DFT results

Q: What does LAK on r2SCAN geometries give for the metal atom (of those within 4 Å) whose 1s level changes most at interstitial H (charge +1) in amorphous In-Ga-Zn oxide (In:Ga:Zn = 1:3:6) (remark: such values missed their lab check; a learned potential made the glass; some sites aren't minima in HSE06; some sites include a lasting rearrangement of the glass)?
A: The size of the quadrupole coupling C_Q of ⁶⁷Zn (mean over 10 sites where that is Zn) is 31.6 MHz, the size of the quadrupole coupling C_Q of ⁶⁷Zn (lowest of 10 sites where that is Zn) is 2.5 MHz, the size of the quadrupole coupling C_Q of ⁶⁷Zn (highest of 10 sites where that is Zn) is 56.0 MHz, the scatter (1σ) of the size of the quadrupole coupling C_Q of ⁶⁷Zn (over 10 sites where that is Zn) is 18.5 MHz, the size of the quadrupole coupling C_Q of ⁶⁷Zn (mean over the 3 sites where it's bonded to 3 O) is 55.2 MHz and the size of the quadrupole coupling C_Q of ⁶⁷Zn (mean over the 5 sites where it's bonded to 4 O) is 26.1 MHz.

Q: What does HSE06 on r2SCAN geometries give for the nearest metal to an H on metal at interstitial H (charge -1) in a-InGaZnO (In:Ga:Zn = 5:1:6) (remark: such values missed their lab check; a learned potential made the glass; some sites include a lasting rearrangement of the glass; most sites probably have a lower form)?
A: The size of the quadrupole coupling C_Q of ⁶⁷Zn (mean over 9 sites where that is Zn) is 20.6 MHz, the size of the quadrupole coupling C_Q of ⁶⁷Zn (lowest of 9 sites where that is Zn) is 9.4 MHz, the size of the quadrupole coupling C_Q of ⁶⁷Zn (highest of 9 sites where that is Zn) is 30.2 MHz and the scatter (1σ) of the size of the quadrupole coupling C_Q of ⁶⁷Zn (over 9 sites where that is Zn) is 7.6 MHz.

Task: estimate the DFT (r2SCAN) result for a metal with a share of the trapped electrons at an O vacancy (charge 0) in amorphous indium-zinc oxide (1:1 In:Zn) (remark: such values missed their lab check; a learned potential made the glass; some sites may ionize in a larger cell; some sites aren't minima in HSE06; some sites include a lasting rearrangement of the glass).
Answer: size of the quadrupole coupling C_Q of ⁶⁷Zn (mean over 8 sites where that is Zn) 29.1 MHz, size of the quadrupole coupling C_Q of ⁶⁷Zn (lowest of 8 sites where that is Zn) 5.2 MHz, size of the quadrupole coupling C_Q of ⁶⁷Zn (highest of 8 sites where that is Zn) 55.0 MHz and scatter (1σ) of the size of the quadrupole coupling C_Q of ⁶⁷Zn (over 8 sites where that is Zn) 16.8 MHz

Q: What does LAK on r2SCAN geometries give for a metal with a share of the trapped electrons at an O vacancy (charge 0) in amorphous gallium-zinc oxide (1:1 Ga:Zn) (remark: such values missed their lab check; a learned potential made the glass)?
A: The size of the quadrupole coupling C_Q of ⁶⁷Zn (mean over 5 sites where that is Zn) is 19.2 MHz, the size of the quadrupole coupling C_Q of ⁶⁷Zn (lowest of 5 sites where that is Zn) is 16.1 MHz, the size of the quadrupole coupling C_Q of ⁶⁷Zn (highest of 5 sites where that is Zn) is 20.8 MHz, the scatter (1σ) of the size of the quadrupole coupling C_Q of ⁶⁷Zn (over 5 sites where that is Zn) is 1.9 MHz, the size of the quadrupole coupling C_Q of ⁷¹Ga (mean over 10 sites where that is Ga) is 22.5 MHz and the size of the quadrupole coupling C_Q of ⁷¹Ga (lowest of 10 sites where that is Ga) is 11.3 MHz.

Q: What does LAK on r2SCAN geometries give for the nearest metal to an H on metal at an O vacancy holding two H (charge 0) in amorphous InGaZnO₄ quenched at 3 K/ps (remark: such values missed their lab check; a learned potential made the glass)?
A: The size of the quadrupole coupling C_Q of ⁶⁷Zn (mean over 4 sites where that is Zn) is 24.0 MHz, the size of the quadrupole coupling C_Q of ⁶⁷Zn (lowest of 4 sites where that is Zn) is 14.1 MHz, the size of the quadrupole coupling C_Q of ⁶⁷Zn (highest of 4 sites where that is Zn) is 40.8 MHz and the scatter (1σ) of the size of the quadrupole coupling C_Q of ⁶⁷Zn (over 4 sites where that is Zn) is 11.6 MHz.

Q: What does DFT (r2SCAN) give for a metal with a share of the trapped electrons at an O vacancy holding one H (charge -1; with two electrons trapped on metals) in a-InGaZnO (In:Ga:Zn = 1:3:2) (remark: such values missed their lab check; a learned potential made the glass; most sites may ionize in a larger cell; some sites include a lasting rearrangement of the glass; most sites are probably less stable than at charge +1)?
A: The size of the quadrupole coupling C_Q of ⁶⁷Zn (mean over 5 sites where that is Zn) is 23.2 MHz, the size of the quadrupole coupling C_Q of ⁶⁷Zn (lowest of 5 sites where that is Zn) is 11.6 MHz, the size of the quadrupole coupling C_Q of ⁶⁷Zn (highest of 5 sites where that is Zn) is 44.9 MHz and the scatter (1σ) of the size of the quadrupole coupling C_Q of ⁶⁷Zn (over 5 sites where that is Zn) is 13.4 MHz.

Q: What does LAK on r2SCAN geometries give for a metal with a share of the trapped electrons at an O vacancy holding one H (charge -1; with two electrons trapped on metals) in a-InGaZnO (In:Ga:Zn = 4:2:3) (remark: such values missed their lab check; a learned potential made the glass; most sites may ionize in a larger cell; most sites are probably less stable than at charge +1)?
A: The size of the quadrupole coupling C_Q of ⁶⁷Zn (mean over 4 sites where that is Zn) is 17.7 MHz, the size of the quadrupole coupling C_Q of ⁶⁷Zn (lowest of 4 sites where that is Zn) is 13.2 MHz, the size of the quadrupole coupling C_Q of ⁶⁷Zn (highest of 4 sites where that is Zn) is 26.5 MHz and the scatter (1σ) of the size of the quadrupole coupling C_Q of ⁶⁷Zn (over 4 sites where that is Zn) is 6.0 MHz.

Task: estimate the HSE06 on r2SCAN geometries result for a metal with a share of the trapped electrons at an O vacancy holding one H (charge -1; with two electrons trapped on metals) in amorphous Ga-Zn oxide (Ga:Zn = 1:2) (remark: such values missed their lab check; a learned potential made the glass; some sites may ionize in a larger cell; some sites include a lasting rearrangement of the glass; most sites are probably less stable than at charge +1).
Answer: size of the quadrupole coupling C_Q of ⁶⁷Zn (mean over 6 sites where that is Zn) 24.2 MHz, size of the quadrupole coupling C_Q of ⁶⁷Zn (lowest of 6 sites where that is Zn) 14.0 MHz, size of the quadrupole coupling C_Q of ⁶⁷Zn (highest of 6 sites where that is Zn) 44.8 MHz and scatter (1σ) of the size of the quadrupole coupling C_Q of ⁶⁷Zn (over 6 sites where that is Zn) 10.9 MHz

Task: estimate the LAK on r2SCAN geometries result for the nearest metal to an H on metal at interstitial H (charge -1) in a-InGaZnO (In:Ga:Zn = 4:1:1) (remark: such values missed their lab check; a learned potential made the glass; some sites include a lasting rearrangement of the glass; most sites probably have a lower form).
Answer: size of the quadrupole coupling C_Q of ⁶⁷Zn (mean over 5 sites where that is Zn) 22.6 MHz, size of the quadrupole coupling C_Q of ⁶⁷Zn (lowest of 5 sites where that is Zn) 18.2 MHz, size of the quadrupole coupling C_Q of ⁶⁷Zn (highest of 5 sites where that is Zn) 32.1 MHz and scatter (1σ) of the size of the quadrupole coupling C_Q of ⁶⁷Zn (over 5 sites where that is Zn) 5.8 MHz

Task: estimate the LAK on r2SCAN geometries result for the nearest metal to an H on metal at an O vacancy holding one H (charge +1) in amorphous In-Zn oxide (In:Zn = 1:3) (remark: such values missed their lab check; a learned potential made the glass; some sites aren't minima in HSE06; some sites include a lasting rearrangement of the glass).
Answer: size of the quadrupole coupling C_Q of ⁶⁷Zn (mean over 12 sites where that is Zn) 18.3 MHz, size of the quadrupole coupling C_Q of ⁶⁷Zn (lowest of 12 sites where that is Zn) 9.5 MHz, size of the quadrupole coupling C_Q of ⁶⁷Zn (highest of 12 sites where that is Zn) 39.3 MHz and scatter (1σ) of the size of the quadrupole coupling C_Q of ⁶⁷Zn (over 12 sites where that is Zn) 7.8 MHz

Task: estimate the LAK on r2SCAN geometries result for the nearest metal to an H on metal at an O vacancy holding one H (charge -1; with two electrons trapped on metals) in a-InGaZnO (In:Ga:Zn = 1:1:2) (remark: such values missed their lab check; a learned potential made the glass; most sites may ionize in a larger cell; most sites include a lasting rearrangement of the glass; most sites are probably less stable than at charge +1).
Answer: size of the quadrupole coupling C_Q of ⁶⁷Zn (mean over 7 sites where that is Zn) 23.1 MHz, size of the quadrupole coupling C_Q of ⁶⁷Zn (lowest of 7 sites where that is Zn) 15.7 MHz, size of the quadrupole coupling C_Q of ⁶⁷Zn (highest of 7 sites where that is Zn) 37.9 MHz and scatter (1σ) of the size of the quadrupole coupling C_Q of ⁶⁷Zn (over 7 sites where that is Zn) 7.6 MHz

Task: estimate the HSE06 on r2SCAN geometries result for a metal with a share of the trapped electrons at interstitial H (charge -1; with two electrons trapped on metals) in amorphous In-Ga-Zn oxide (In:Ga:Zn = 2:2:1) (remark: such values missed their lab check; a learned potential made the glass; some sites may ionize in a larger cell; some sites aren't minima in HSE06; some sites include a lasting rearrangement of the glass; most sites are probably less stable than at charge +1).
Answer: size of the quadrupole coupling C_Q of ⁶⁷Zn (mean over 6 sites where that is Zn) 24.4 MHz, size of the quadrupole coupling C_Q of ⁶⁷Zn (lowest of 6 sites where that is Zn) 7.1 MHz, size of the quadrupole coupling C_Q of ⁶⁷Zn (highest of 6 sites where that is Zn) 33.0 MHz, scatter (1σ) of the size of the quadrupole coupling C_Q of ⁶⁷Zn (over 6 sites where that is Zn) 10.1 MHz, size of the quadrupole coupling C_Q of ⁷¹Ga (mean over 10 sites where that is Ga) 23.7 MHz and size of the quadrupole coupling C_Q of ⁷¹Ga (lowest of 10 sites where that is Ga) 15.9 MHz